DFT results

a single Rh adatom on Rh(111) | PBEsol (remark: functionals disagree on its spin) | closest Rh separation at the energetically most favourable adsorption site 2.45 angstrom | vertical distance above the outermost atom of the clean surface, at the minimum-energy site 1.87 angstrom | atoms-in-molecules (AIM) charge at the lowest-energy site 0.02 e | magnitude of the Hirshfeld atomic spin population N↑ − N↓ of the adatom at the minimum-energy site 0.00 μB | energy cost of moving from the fcc to the hcp hollow -0.004 eV